DFT results

Formula  Symmetry  Functional  Result
ordered K0.5Na0.5Sr0.5Ca0.5I3  R3, #146  HSEsol  theoretical band gap 4.91 eV
ScAu2Zn  Fm-3m, #225  PET-MAD-S 1.6 (machine-learned potential)  average volume per atom 17.3 Å3/atom